Within optB88-vdW, trigonal Ti₂S₃Se (space group No. 164) is found to have a DOS within ~0.4 eV of EF of 0.275 states/eV per atom. tetragonal SnCuAg₂ (space group No. 123) (in the Pd₂CuSn lattice) was studied in HSE06, where its DOS within ~0.2 eV of EF equals 0.230 states/eV per atom and its mean carrier speed at the Fermi energy equals 13.03 10⁵ m/s. Fe2Pt (space group Fd-3m) was studied in EAM (force field) (remark: without LO-TO splitting), where its top zone-centre optical mode equals 503 cm⁻¹. rhombohedral Sn₃S₂SeTe₃ (space group No. 146) was studied in HSE06, where its DOS within ~0.2 eV of EF equals 0.212 states/eV per atom. monoclinic Sc₄SiSeS₂ (space group No. 10) was studied in r2SCAN, where its cell volume per atom equals 19.1 Å³ per atom. monoclinic SnY₂Se₄ (space group No. 12) was studied in r2SCAN (remark: without LO-TO splitting), where its top zone-centre optical mode equals 206 cm⁻¹. Within DD-RSH-CAM, hexagonal La₂S₂HF (space group No. 187) is found to have a calculated bandgap of 3.26 eV. Within HSE06, ZnSc2SnN4 (space group I-4) is found to have a lattice parameter along the a axis of 4.805 Å, a length of lattice vector c of 9.666 Å, a ρ of 4.910 g/cc and an average nearest-neighbour interatomic distance of 2.076 Å.